Calculated properties

formula & functional & result & measured \\
\hline
Al on 2-plane AlP on Si(110) & our DFT code (r²SCAN) & electron barrier 1.06 eV & - \\
lanthanum contact on hydrogen-passivated GaP(110) & our DFT code (r²SCAN) & electron barrier 1.30 eV & - \\
Ti/Si(110) & our DFT code (LDA) & electron barrier 0.776 eV; work of separation 6.45 J/m²; pinning slope S 0.097 & Ti on Si: Schottky barrier for electrons 0.5 eV (n-type, doping below 1e17 cm-3) \\
type-B NiSi$_2$/Si interface with Ir first and a doping concentration of 3 × 10²⁰ cm⁻³ & VASP (PBE) & electron barrier 0.553 eV; Fermi level's depth in the slab's own bands 0.00 eV; log10 of the p-type contact resistivity -9.14 Ω cm² & - \\
Ca–GaP(110) junction with 2 ML of ZnS inserted at the interface & our DFT code (LDA) & electron barrier 1.25 eV; log10 of the density of mid-gap states 13.23 per eV and cm²; work of separation 1.34 J/m²; pinning slope S 0.27 & - \\
Sc3Si5 on Si, Ca first, 2/3 Ga in plane 2, doped to 3 × 10²⁰ cm⁻³ & our DFT code (LDA) & electron barrier 0.453 eV; work of separation 2.39 J/m²; Fermi level's depth in the slab's own bands 0.00 eV; log10 of the p-type contact resistivity -9.14 Ω cm² & - \\
Ti on 3-plane AlP on Si(110) & our DFT code (r²SCAN) & electron barrier 1.24 eV & - \\
Ca on 1-plane BeTe on Ge(110) & our DFT code (LDA) & electron barrier 0.554 eV; work of separation 1.74 J/m²; pinning slope S 0.12 & - \\
type-B CoSi$_2$/Si interface with 1/3 ML P in plane 0 and a doping concentration of 3 × 10²⁰ cm⁻³ & our DFT code (PBE) & electron barrier 0.422 eV; work of separation 2.44 J/m²; Fermi level's depth in the slab's own bands 0.00 eV; log10 of the p-type contact resistivity -9.02 Ω cm² & - \\
Y$_3$Si$_5$/Si (doping 2 × 10²⁰ cm⁻³) & our DFT code (PBE) & electron barrier 0.0499 eV; work of separation 2.64 J/m²; Fermi level's depth in the slab's own bands 0.00 eV; log10 of the p-type contact resistivity -8.16 Ω cm² & - \\
Pt/Si(110) & our DFT code (LDA) & electron barrier 0.733 eV; work of separation 6.75 J/m²; pinning slope S 0.097 & Pt on Si: Schottky barrier for electrons 0.9 eV (n-type, highest recorded for a metal on Si) \\
Ca–GaP(110) junction with 1 ML of MgS inserted at the interface & our DFT code (LDA) & electron barrier 1.43 eV; log10 of the density of mid-gap states 13.79 per eV and cm²; work of separation 1.71 J/m²; pinning slope S 0.33 & - \\
Ti on 1-plane MgS on GaAs(110) & our DFT code (r²SCAN) & electron barrier 0.807 eV & - \\
Pt–InP(110) junction with 1 ML of MgSe inserted at the interface & our DFT code (PBE) & electron barrier 1.13 eV; log10 of the density of mid-gap states 14.04 per eV and cm²; work of separation 1.29 J/m² & - \\
Ir on 3-plane BeSe on Si(110) & our DFT code (PBE) & electron barrier 1.14 eV; log10 of the density of mid-gap states 13.08 per eV and cm²; work of separation 0.922 J/m² & - \\
Ti–GaP(110) junction with 2 ML of MgS inserted at the interface & our DFT code (PBE) & electron barrier 1.66 eV; log10 of the density of mid-gap states 13.01 per eV and cm²; work of separation 1.26 J/m²; pinning slope S 0.28 & - \\